## Ca6S2OCl6 (space group P-31m, trigonal)
r²SCAN+D3(BJ) results
average electron effective mass: 0.76 m0

## orthorhombic CaVO3 (space group Pnma), (100) surface, 5.3 Å film
PBEsol results
calculated band gap: 0.00 eV

## Al2Fe3 (0 1 0) (space group Fdd2, orthorhombic), 9.2 Å slab
r²SCAN results
electron work function: 4.39 eV

## Hf3B2Bi (space group P63/mmc)
LDA results
remark: doubtful
average DOS within approximately ±0.4 eV of the Fermi level: 0.417 states/eV per atom

## TiZrCSe (space group P-6m2, hexagonal), point defect N_i^{0}, 32-site supercell
r²SCAN results
greatest distance moved by any host atom: 0.240 Å

## CsVSSe2 (space group P-1), (100) surface, 10.9 Å film
HSE06 results
calculated band gap: 0.38 eV

## Ir8Ti (1 1 0) (space group I4/mmm, tetragonal), 23.0 Å slab
PBEsol results
electron work function: 5.36 eV

## NdY3S6 (space group P21/m)
MACE-MPA-0+D3(BJ) (machine-learned potential) results
formation energy: -2.25 eV/atom

## SnSc4N2S (space group P-6m2, hexagonal), point defect Va_N^{0}, 32-site supercell
HSE06 results
average DOS within approximately ±0.4 eV of the Fermi level: 0.341 states/eV per atom

## InAu4Cu4 (space group Cm, monoclinic)
r²SCAN results
average DOS within approximately ±0.4 eV of the Fermi level: 0.277 states/eV per atom

## RbGeSbBr6 (11-20) (space group P312, trigonal), 10.8 Å slab
PBEsol results
surface energy σ: 0.13 J/m²

## RhMgSb (space group F-43m, cubic)
PET-OMat-S (machine-learned potential) results
average volume per atom: 20.4 Å3/atom